the reaction CH3CH2I* → C2H5* + I* on Ru(0001) precovered with 1.9 (EtCp) per nm², 1.59 nm² cell by harmonic transition-state theory on RPBE//rev-vdW-DF2 (remark: further bonds break past the saddle) => decadic logarithm of the forward rate coefficient in s⁻¹ at 200 °C 11.9, decadic logarithm of the forward rate coefficient in s⁻¹ at 300 °C 12.1, decadic logarithm of the forward rate coefficient in s⁻¹ at 400 °C 12.2, log10 of the backward rate constant in site⁻¹ s⁻¹ at 300 °C and unit coverages 7.6
reaction Cu(hfac)(cod)* → Cu(CF3C(O)CC(CF3)O)(cod)* + H* on Al/Cu-terminated η2-CuAl(001) (axes b < c < a), cod: 1,5-cyclooctadiene, hfac: hexafluoroacetylacetonate by harmonic transition-state theory on optB88-vdW//rev-vdW-DF2 (remark: the same calculation in rev-vdW-DF2 missed its lab check on barriers; an adsorbed state has a lower form, perhaps behind a barrier; it probably has a faster way to split) => decadic logarithm of the forward rate coefficient in s⁻¹ at 200 °C -11.3, decadic logarithm of the forward rate coefficient in s⁻¹ at 300 °C -7.0, decadic logarithm of the forward rate coefficient in s⁻¹ at 400 °C -3.9
MoO(OH)Br2* → MoO2Br2* + H* on the Mo/Si-terminated (110) surface of tetragonal MoSi2 by harmonic transition-state theory on rev-vdW-DF2 (remark: this method missed its lab check on barriers) => decadic logarithm of the forward rate coefficient in s⁻¹ at 200 °C 5.6, decadic logarithm of the forward rate coefficient in s⁻¹ at 300 °C 6.9, decadic logarithm of the forward rate coefficient in s⁻¹ at 400 °C 7.8, log10 of the backward rate constant in site⁻¹ s⁻¹ at 300 °C and unit coverages 6.3
the reaction CH3C(CH2)(CH3)N* → CH3C(CH2)CH3* + N* on Si-terminated Mo3Si(110) precovered with 14.8 Si per nm², 1.35 nm² cell by harmonic transition-state theory on rev-vdW-DF2 (remark: this method missed its lab check on clean surfaces' barriers; the surface itself rearranges; an adsorbed state may be short-lived; the layer has a lower arrangement that the search missed; the layer rearranges into a lower form than its reference; the barrier may be too low, as DFT didn't follow the whole path) => decadic logarithm of the forward rate coefficient in s⁻¹ at 200 °C 5.3, decadic logarithm of the forward rate coefficient in s⁻¹ at 300 °C 6.9, decadic logarithm of the forward rate coefficient in s⁻¹ at 400 °C 8.1
the reaction Ir(CH2CHCH2)(CO)3* + H* → Ir(CO)3* + CH3CHCH2* on Ir(211) precovered with 5.5 H per nm², 1.82 nm² cell by harmonic transition-state theory on rev-vdW-DF2 (remark: this method missed its lab check on clean surfaces' barriers; an adsorbed state may be short-lived; it may split as it lands; only an estimate, as no saddle converged; may be too fast, as any rise to the separated fragments isn't counted) => log10 of the forward rate constant in site⁻¹ s⁻¹ at 200 °C and unit coverages 6.0, log10 of the forward rate constant in site⁻¹ s⁻¹ at 300 °C and unit coverages 7.1, log10 of the forward rate constant in site⁻¹ s⁻¹ at 400 °C and unit coverages 7.9
reaction Mo((CH3)3CN)2(N(CH3)2)2* → Mo((CH3)3CN)2(CH3NCH2)(N(CH3)2)* + H* on Mo(321) precovered with 9.0 NH per nm², 1.67 nm² surface supercell by harmonic transition-state theory on rev-vdW-DF2 (remark: this method missed its lab check on clean surfaces' barriers; the layer rearranges into a higher form than its reference, and a lower one may exist; it may split as it lands; the search may have missed a lower arrangement of the layer; may be too fast, as any rise to the separated fragments isn't counted) => decadic logarithm of the forward rate coefficient in s⁻¹ at 200 °C 8.5, decadic logarithm of the forward rate coefficient in s⁻¹ at 300 °C 9.6, decadic logarithm of the forward rate coefficient in s⁻¹ at 400 °C 10.3
reaction Pt(MeCp)(CH3)3* + H* → Pt(CH3)3* + MeCpH* on Pt(111), MeCpH: 1-methylcyclopentadiene by harmonic transition-state theory on rev-vdW-DF2 (remark: this method missed its lab check on barriers; only an estimate, as no saddle converged) => log10 of the forward rate constant in site⁻¹ s⁻¹ at 200 °C and unit coverages 5.7, log10 of the forward rate constant in site⁻¹ s⁻¹ at 300 °C and unit coverages 7.1, log10 of the forward rate constant in site⁻¹ s⁻¹ at 400 °C and unit coverages 8.0, log10 of the backward rate constant in site⁻¹ s⁻¹ at 300 °C and unit coverages -9.4
the reaction Mo(NH3)(PF3)5* → Mo(NH3)(PF3)4* + PF3* on Mo/N-terminated β-Mo2N(001) by harmonic transition-state theory on RPBE//rev-vdW-DF2 (remark: a lower path, on which other bonds change too, may exist; only an estimate, as no saddle converged) => decadic logarithm of the forward rate coefficient in s⁻¹ at 200 °C 2.3, decadic logarithm of the forward rate coefficient in s⁻¹ at 300 °C 4.4, decadic logarithm of the forward rate coefficient in s⁻¹ at 400 °C 5.9, log10 of the backward rate constant in site⁻¹ s⁻¹ at 300 °C and unit coverages 0.4
BH3* dissociation into BH2* + H* on the Rh(211) surface at an acac coverage of 1.7 nm⁻², 1.78 nm² cell, acac: acetylacetonate by harmonic transition-state theory on RPBE//rev-vdW-DF2 => decadic logarithm of the forward rate coefficient in s⁻¹ at 200 °C 11.9, decadic logarithm of the forward rate coefficient in s⁻¹ at 300 °C 12.2, decadic logarithm of the forward rate coefficient in s⁻¹ at 400 °C 12.4
reaction Zr(CH3)* + H* → Zr* + CH4* on Si-terminated ZrSi2(021) (axes c < a < b) by harmonic transition-state theory on rev-vdW-DF2 (remark: this method missed its lab check on barriers; only an estimate, as no saddle converged) => log10 of the forward rate constant in site⁻¹ s⁻¹ at 200 °C and unit coverages 2.1, log10 of the forward rate constant in site⁻¹ s⁻¹ at 300 °C and unit coverages 3.9, log10 of the forward rate constant in site⁻¹ s⁻¹ at 400 °C and unit coverages 5.1, log10 of the backward rate constant in site⁻¹ s⁻¹ at 300 °C and unit coverages 6.2
reaction RuCp2* + H* → Ru(Cp)* + CpH* on Al-terminated RuAl(100) precovered with 16.1 H per nm², 1.61 nm² surface supercell by harmonic transition-state theory on RPBE//rev-vdW-DF2 (remark: the layer rearranges into a higher form than its reference, and a lower one may exist; DFT didn't follow the whole path; may be too fast, as any rise to the separated fragments isn't counted) => log10 of the forward rate constant in site⁻¹ s⁻¹ at 200 °C and unit coverages -5.8, log10 of the forward rate constant in site⁻¹ s⁻¹ at 300 °C and unit coverages -2.7, log10 of the forward rate constant in site⁻¹ s⁻¹ at 400 °C and unit coverages -0.5
detachment of the dmap ligand from AlH(dmap)* on Ni2Al3(10-11) (Al-terminated), dmap: 1-dimethylamino-2-propoxide by harmonic transition-state theory on rev-vdW-DF2 (remark: this method missed its lab check on barriers; DFT didn't follow the whole path) => decadic logarithm of the forward rate coefficient in s⁻¹ at 200 °C 3.4, decadic logarithm of the forward rate coefficient in s⁻¹ at 300 °C 5.1, decadic logarithm of the forward rate coefficient in s⁻¹ at 400 °C 6.3, log10 of the backward rate constant in site⁻¹ s⁻¹ at 300 °C and unit coverages 3.5
Al(CH3CH(CH2)CH3)2(ads) → Al(CH3CH(CH2)CH3)(ads) + CH3CH(CH2)CH3(ads) on NiAl(100), Al termination by harmonic transition-state theory on rev-vdW-DF2 (remark: this method missed its lab check on barriers; the saddle has no imaginary mode on a rigid slab; the barrier may be too low, as DFT didn't follow the whole path) => decadic logarithm of the forward rate coefficient in s⁻¹ at 200 °C 10.9, decadic logarithm of the forward rate coefficient in s⁻¹ at 300 °C 11.2, decadic logarithm of the forward rate coefficient in s⁻¹ at 400 °C 11.5, log10 of the backward rate constant in site⁻¹ s⁻¹ at 300 °C and unit coverages 3.7
Rh(CH2CHCH2)(CO)2* → Rh(CO)2* + CH2CHCH2* on C2H5-precovered (4.0 nm⁻²) Al/Rh-terminated RhAl(110), 1.01 nm² surface supercell by harmonic transition-state theory on RPBE//rev-vdW-DF2 (remark: the layer rearranges into a higher form than its reference, and a lower one may exist; DFT didn't follow the whole path; may be too fast, as any rise to the separated fragments isn't counted; the reactant is unbound in this method, so this means little) => decadic logarithm of the forward rate coefficient in s⁻¹ at 200 °C -2.5, decadic logarithm of the forward rate coefficient in s⁻¹ at 300 °C 0.3, decadic logarithm of the forward rate coefficient in s⁻¹ at 400 °C 2.2
the reaction CH3N(CH3)CHCH2* → N(CH3)2* + CH2CH* on Ni/Si-terminated NiSi(010) (axes b < a < c) by harmonic transition-state theory on RPBE//rev-vdW-DF2 => decadic logarithm of the forward rate coefficient in s⁻¹ at 200 °C 4.5, decadic logarithm of the forward rate coefficient in s⁻¹ at 300 °C 6.1, decadic logarithm of the forward rate coefficient in s⁻¹ at 400 °C 7.3, log10 of the backward rate constant in site⁻¹ s⁻¹ at 300 °C and unit coverages 2.0, common logarithm of the reaction probability per molecule striking the surface from the gas at 300 °C -7.6
the reaction Al(CH3)3* → Al(CH3)2* + CH3* on Al/Sc-terminated Al3Sc(111) precovered with 2.5 acac per nm², 2.03 nm² cell, acac: acetylacetonate by harmonic transition-state theory on RPBE//rev-vdW-DF2 (remark: the layer rearranges into a higher form than its reference, and a lower one may exist; the reactant is unbound in this method, so this means little) => decadic logarithm of the forward rate coefficient in s⁻¹ at 200 °C 5.4, decadic logarithm of the forward rate coefficient in s⁻¹ at 300 °C 6.7, decadic logarithm of the forward rate coefficient in s⁻¹ at 400 °C 7.5